We ran HSE06 on substitutional Zn on the Ge site in cristobalite-like germanium(IV) selenide [I-42d, tetragonal] and found that its Zn–Se nearest-neighbour bond length for charge 0 is 2.30 Å, its off-center displacement of Zn (charge state 0) is 1.09 Å, its Zn–Se nearest-neighbour bond length for charge -2 is 2.44 Å and its off-center displacement of Zn (charge state -2) is 0.01 Å.

When substitutional Zn on the As site in As2Se3 (diarsenic triselenide) [C2/m, monoclinic] (on the 4i site with 6 Se neighbours at a mean 2.68 Å) is calculated with r2SCAN+rVV10, the Zn–Se nearest-neighbour bond length for charge -1 is 2.46 Å and the off-center displacement of Zn (charge state -1) is 0.61 Å.